Simulation summary

## single Bi atom adsorbed at an A-type, square-microfaceted step of Ir(111)
r2SCAN+rVV10 results
first-neighbour Ir distance at the step foot: 2.82 angstrom
Bader atomic charge at the step foot: 0.62 e
magnitude of the Hirshfeld spin moment at the step's foot: 0.00 μB